With DFT (PBEsol), we obtain for a neutral missing P atom (next to 4 Ga) in AlGa2P2Sb [Imm2, No. 44] (under -2.25% of biaxial strain in the (001) plane ({001} on the underlying tetragonal axes), 30-atom cell, from the pure elements) a defect formation energy of 2.82 eV.

Calculations on a two-dimensional structure of PdTa2S6 [C2/m, No. 12] (1 layer) with PBE+D3(BJ) yield a cleavage energy of 0.51 J/m².

With PBE+D2, we obtain for the (110) facet of sinoite (Si2N2O) (18.9 Å film) an E_vac − E_CBM of 2.99 eV.

Calculations on a neutral missing Te atom in PtTe [R-3m, No. 166] (28-atom cell) with DFT (PBE) yield an average nearest-neighbor outward relaxation at the defect site of 0.020 Å and a largest displacement of a host atom of 0.272 Å.

With DFT-LDA, we obtain for a neutral missing Mg atom (site 1 of 2) in ordered Mg0.8Zn0.2O [R-3m, No. 166] (40-atom cell, from the pure elements) (remark: doubtful: it includes the strain energy of another functional's geometry) a defect formation energy of 9.06 eV.

With PBE+D3, we obtain for a neutral O interstitial in InBAs2 [P3m1, No. 156] (36-atom cell, from the pure elements) (remark: doubtful: it includes the strain energy of another functional's geometry) a defect formation energy of -1.28 eV.

With r2SCAN meta-GGA, we obtain for a two-dimensional structure of GeAsSe [Pnna, No. 52] (3 layers) a calculated bandgap energy of 2.02 eV.

With DFT (PBEsol), we obtain for Ga at the Ge position in ordered Si0.875Ge0.125 [Cm, No. 8] (1 in 4) a lattice constant a of 14.39 Å, a lattice constant b of 3.848 Å, a lattice parameter c of 6.663 Å, an average of the 4 shortest interatomic distances from the doping site of 2.396 Å and a volume change per atom of 0.072 %.

Calculations on Ge substituting for Bi (site 1 of 3) in Bi3V3N8 [Pm] (1 in 6) with DFT-LDA yield a lattice constant a of 7.038 Å, a lattice constant b of 3.328 Å, a lattice parameter c of 8.269 Å, an average of the 3 shortest interatomic distances from the doping site of 1.867 Å and a volume change per atom of -5.573 %.

Calculations on H at the O position in Cs2O [Pnnm, No. 58] (1 in 8) with DFT (PBEsol) yield a lattice constant a of 7.091 Å, a lattice constant b of 6.994 Å, a lattice parameter c of 4.213 Å, an average of the 4 shortest interatomic distances from the doping site of 2.949 Å and a volume change per atom of 10.33 %.

With DFT (PBEsol), we obtain for a (001)-oriented ε-FeSi surface (11.1 Å film) (remark: doubtful) a surface energy of 2.73 J/m².

With DFT (PBE), we obtain for the (0001) surface of β-Sn3N4 [P63/m] (5.2 Å film) a surface energy of 1.54 J/m².

Calculations on a (001)-oriented ZrGeO4 surface [I41/a, No. 88] (10.5 Å film) with HSE06@PBE yield a valence band maximum below the vacuum level of 8.81 eV.

With revTPSS, we obtain for a two-dimensional structure of P-AuBr (3 layers) an electron effective mass of 0.68 m_0.

With rev-vdW-DF2, we obtain for Mo3TaS8 [Pmm2, No. 25] a density of states within about 0.4 eV of the Fermi energy of 0.228 states/eV per atom.

With DFT (PBEsol), we obtain for the (010) surface of Hf2CuAl3 [Cm] (4.3 Å film) a surface energy of 1.78 J/m².

Calculations on As substituting for Se in NbWS3Se [P3m1] (11.1% As) with r2SCAN+D3(BJ) (remark: doubtful) yield a density of states within about 0.4 eV of the Fermi energy of 0.435 states/eV per atom.

Calculations on the (010) surface of W4Mo [Fmmm] (4.5 Å film) with DFT (PBE) yield an average nearest-neighbor distance of 2.598 Å, a slab thickness d between the centres of the outermost atoms of 2.117 Å and a min. internuclear distance of 2.534 Å.

With RPBE, we obtain for a (110)-oriented Ge surface (6.0 Å film, hydrogen-capped) an E_vac − E_CBM of 3.56 eV.

Calculations on SnCs2Cl6 [I4/mmm, No. 139] with DFT-LDA (remark: doubtful) yield a hole effective mass (harmonic mean over directions) of 1.795 m_0.

With DFT-LDA, we obtain for Sb at the Ge position (7-fold site) in NiPt5Ge3Si [Amm2, No. 38] (1 in 9) (remark: doubtful: it includes the strain energy of another functional's geometry) a substitution energy of 0.70 eV.

Calculations on a neutral Ge-on-C antisite in Si2CGe [R3m] (under +0.5% of biaxial strain in the (0001) plane (on the ordered crystal's own axes), 28-atom cell) with GFN1-xTB (tight binding) yield a density of states within about 0.4 eV of the Fermi energy of 0.203 states/eV per atom.

Calculations on a (11-20)-oriented CuPt-ordered GaP0.5As0.5 surface (6.0 Å film) with HSE06@PBE yield a calculated lowest direct bandgap of 1.270 eV. As measured, GaP0.5As0.5 (alloy, F-43m) has a smallest direct gap of 2.04 eV (polycrystal, 1e+17 carriers per cm³, 300 K, electroreflectance).

With DFT (PBE), we obtain for SnBiSbTe4 [P2] a heat of formation of -0.12 eV per atom.